Computed values

Task: estimate the r2SCAN meta-GGA result for the (110) surface of Cu2Sb-type MnAlGe [P4/nmm].
Answer: work function 4.10 eV